DFT results

The (10-10) surface plane of intermetallic TiCu2 (space group P6/mmm, No. 191) (7.3 Å thick film) was studied in r2SCAN, where its DOS within ~0.2 eV of EF equals 0.957 states/eV per atom.

The (100) surface of LaAuN (space group P4/nmm) (3.6 Å film) was studied in HSE06 (remark: doubtful), where its DOS within ~0.2 eV of EF equals 0.159 states/eV per atom.

Within PBEsol, the (11-20) surface plane of ordered Sc2In0.5Al0.5 (space group P-6m2, No. 187) (9.8 Å thick film) is found to have a DOS within ~0.2 eV of EF of 1.283 states/eV per atom.

Within r2SCAN+SOC, Ca2Rh2Sb (space group C2/c) is found to have a DOS within ~0.2 eV of EF of 0.301 states/eV per atom.

Within PBEsol, the (101) surface plane of intermetallic CaTaIr (space group P4/nmm, No. 129) (11.2 Å thick film) is found to have a DOS within ~0.2 eV of EF of 0.941 states/eV per atom.

The (001) surface plane of rock-salt NpSb (18.4 Å thick film) was studied in PBEsol, where its DOS within ~0.2 eV of EF equals 4.103 states/eV per atom, its spin polarization around the Fermi energy equals 96.18 % and its highest spin moment of any atom equals 3.634 Bohr magnetons.

Within r2SCAN, the (10-10) surface plane of intermetallic FeNi2 (space group P-62m, No. 189) (5.9 Å thick film) is found to have a DOS within ~0.2 eV of EF of 0.899 states/eV per atom, a spin polarization around the Fermi energy of -69.12 % and a highest spin moment of any atom of 3.101 Bohr magnetons.

The (110) surface plane of intermetallic Sc2FeAg (space group P4/mmm, No. 123) (4.4 Å thick film) was studied in PBEsol (remark: doubtful), where its DOS within ~0.2 eV of EF equals 1.562 states/eV per atom.

The (10-10) surface plane of intermetallic Mg2Ga (space group R32, No. 155) (9.2 Å thick film) was studied in HSE12, where its DOS within ~0.2 eV of EF equals 0.317 states/eV per atom.

The (110) surface plane of intermetallic V4W3Cr (space group P4/mmm, No. 123) (10.7 Å thick film) was studied in r2SCAN, where its DOS within ~0.2 eV of EF equals 0.904 states/eV per atom.

The (001) surface plane of intermetallic Pd3AuSn (space group C2/c, No. 15) (9.2 Å thick film) was studied in PBEsol, where its DOS within ~0.2 eV of EF equals 0.486 states/eV per atom.

A (010)-oriented slab of intermetallic TiNb3Ga2 (thickness ≈ 13 Å, indices referred to the ordered cell, Al substituted for the outermost Ga) was studied in PBEsol, where its DOS within ~0.2 eV of EF equals 1.000 states/eV per atom.

The (11-20) surface plane of ordered Hf0.5Zr0.5Sb0.5As0.5 (space group P-3m1, No. 164) (3.9 Å thick film) was studied in PBEsol, where its DOS within ~0.2 eV of EF equals 0.599 states/eV per atom.

The (100) surface plane of intermetallic Co2PtNi8 (space group C2/m, No. 12) (12.3 Å thick film) was studied in PBEsol, where its DOS within ~0.2 eV of EF equals 1.367 states/eV per atom, its spin polarization around the Fermi energy equals -74.13 % and its highest spin moment of any atom equals 2.039 Bohr magnetons.

The (100) surface plane of intermetallic LaSc2Rh9 (space group C2/m, No. 12) (12.6 Å thick film) was studied in PBEsol, where its DOS within ~0.2 eV of EF equals 1.035 states/eV per atom.

Within PBEsol, a (010)-oriented slab of intermetallic VMo3 (~9 Å slab cut parallel to {110} of the cubic parent structure, with Ta occupying the outermost V sites) is found to have a DOS within ~0.2 eV of EF of 0.716 states/eV per atom.

Within mBEEF, the (100) surface plane of SrPd2P4 (strontium palladium phosphide) (space group I4/mmm, No. 139) (3.4 Å thick film) is found to have a DOS within ~0.2 eV of EF of 0.365 states/eV per atom.

The (100) surface plane of intermetallic Nb8In (space group I4/mmm, No. 139) (14.7 Å thick film) was studied in HSE06, where its DOS within ~0.2 eV of EF equals 0.878 states/eV per atom.

The (110) surface plane of intermetallic FeNiCu2 (space group P4mm, No. 99) (5.3 Å thick film) was studied in LDA, where its DOS within ~0.2 eV of EF equals 0.777 states/eV per atom, its spin polarization around the Fermi energy equals -49.44 % and its highest spin moment of any atom equals 2.982 Bohr magnetons.

intermetallic MnCoPtAl (space group F-43m, No. 216) was studied in LDA (VWN), where its DOS within ~0.2 eV of EF equals 0.322 states/eV per atom, its Fermi velocity averaged over the Fermi surface equals 5.488 10⁵ m/s, its spin polarization around the Fermi energy equals 38.63 % and its highest spin moment of any atom equals 3.280 Bohr magnetons.

The (010) surface plane of Ni5Ge (nickel germanide) (space group Cmmm, No. 65) (20.7 Å thick film) was studied in HSE06 (remark: doubtful: the cells may be in different spin or electronic states, so their differences needn't come from the stated change), where its DOS within ~0.2 eV of EF equals 0.268 states/eV per atom, its spin polarization around the Fermi energy equals -2.43 % and its highest spin moment of any atom equals 0.912 Bohr magnetons.

The (100) surface plane of intermetallic SrMgPt2Zn (space group I-4m2, No. 119) (4.2 Å thick film) was studied in PBEsol, where its DOS within ~0.2 eV of EF equals 0.311 states/eV per atom.

Within PBEsol, the (110) surface plane of intermetallic Nb8W (space group I4/mmm, No. 139) (6.9 Å thick film) is found to have a DOS within ~0.2 eV of EF of 1.144 states/eV per atom.

The (001) surface plane of SrRuPb2O6 (strontium ruthenium lead oxide) (space group P21/c, No. 14) (16.6 Å thick film) was studied in r2SCAN, where its DOS within ~0.2 eV of EF equals 0.220 states/eV per atom, its spin polarization around the Fermi energy equals 52.08 % and its highest spin moment of any atom equals 1.604 Bohr magnetons.